Calculated properties

r²SCAN gives the (10-11) facet of skutterudite Co2Ge3S3 (top layer GeS2, then Ge, from the bulk band edges) a CBM depth below vacuum of 3.97 eV.
HSE06 gives the (001) facet of monoclinic MnIn2Zr2S6 (space group C2/m) (top layer a half layer of In, then 3 S, from the bulk band edges) a CBM depth below vacuum of 3.43 eV.
HSE06 predicts that the (010) facet of M'-type GdTaO4 (top layer 2 O, then Gd, from the bulk band edges) has a CBM depth below vacuum of 2.85 eV.
r²SCAN predicts that the (120) facet of triclinic Cu5O4(PO4)2 (space group P-1) (top layer a half layer of O, then O, a half layer of O and CuO2P, from the bulk band edges) has a CBM depth below vacuum of 7.04 eV.
r²SCAN gives the (011) facet of monoclinic LiLa2IrO6 (space group P2_1/c) (top layer 2 Li, then O, from the bulk band edges) a CBM depth below vacuum of 2.76 eV.
r²SCAN+rVV10 gives the (100) surface of Bi2Se3 (space group P21/m) (ending in Se over BiSe, from the bulk band edges) a CBM depth below vacuum of 4.52 eV.
r²SCAN gives the (001) facet of triclinic Ba3Nb2O2(PO4)4 (space group P-1) (top layer O, then BaO, from the bulk band edges) a CBM depth below vacuum of 2.87 eV.
r²SCAN+U gives the (11-20) surface of MnInO3 (space group P63cm) (ending in Mn3O5 over O, from the bulk band edges) a CBM depth below vacuum of 4.35 eV.
HSE06 predicts that the (001) facet of monoclinic Ba2InSn (space group P2_1/m) (top layer Ba, then In, from the bulk band edges) has a CBM depth below vacuum of 1.62 eV.
HSE06 gives the (10-10) facet of trigonal Mg2SiO4 (space group P-3m1) (top layer a half layer of Mg, then 2 O, from the bulk band edges) a CBM depth below vacuum of -0.72 eV.
HSE06 predicts that the (001) facet of monoclinic AgBi3S5 (space group C2/m) (top layer a half layer of Ag, then S, from the bulk band edges) has a CBM depth below vacuum of 4.12 eV.
HSE06 gives the (10-1) facet of monoclinic Ga2Se5 (space group C2/m) (top layer a half layer of Se, then Se and Se, from the bulk band edges) a CBM depth below vacuum of 3.88 eV.